Simulation summary

crystal	case	method	remark	result
the reaction (CH3)2NNH2* → N(CH3)2* + NH2* on Rh(111) precovered with 9.9 CO per nm²	1.01 nm² cell	optB88-vdW//rev-vdW-DF2	the same calculation in rev-vdW-DF2 missed its lab check on clean surfaces' barriers; the surface itself rearranges; the layer rearranges into a higher form than its reference, and a lower one may exist; any barrier to entering the layer is left out; the saddle is mainly another motion than the bond's breaking	E_TS − E(gas-phase reactant) -0.09 eV
decomposition of surface-bound MoOCl4 to surface-bound MoOCl3 and Cl on Mo(321) with 5.4 coadsorbed Si atoms per nm²	1.11 nm² cell	r2SCAN+rVV10//rev-vdW-DF2	the same calculation in rev-vdW-DF2 missed its lab check on clean surfaces' barriers; further bonds break past the saddle	E_TS − E(gas-phase reactant) -4.64 eV; ΔE_TS relative to the clean surface (gas-phase reference for both) 2.89 eV
reaction Ru(dmbd)(CO)3* → Ru(dmbd)(CO)2* + CO* on Ru(0001) precovered with 3.8 CO per nm²	1.59 nm² cell, dmbd: 2,3-dimethylbutadiene	r2SCAN+rVV10//rev-vdW-DF2	the same calculation in rev-vdW-DF2 missed its lab check on clean surfaces' barriers	E_TS − E(gas-phase reactant) -4.16 eV
surface reaction H2O_ads → OH_ads + H_ads on Ir(211) with 1.8 × 10¹⁴ cm⁻² of preadsorbed CH2CHCH2	1.09 nm² cell	RPBE//rev-vdW-DF2	any barrier to entering the layer is left out	E_TS − E(gas-phase reactant) 0.40 eV